Formula & Case & Method & Remark & Surface formation energy [J m⁻²] \\
\hline
rock-salt CdSe & (001) facet, 17.2-Å-thick slab & LDA & doubtful: it includes the strain energy of another functional's geometry & 0.44 \\